compound	symmetry	case	method	mean distance from C to 3 C neighbours for the defect's C with the shorter distance to its nearest C [Å]	bond length C–C, 4th shortest at the defect [Å]
4H-SiC	P63mc	C on Si's site next to C on Si's site, 4H polytype, charge +1, C1 symmetry	PBEsol at r2SCAN's lattice	1.532	1.563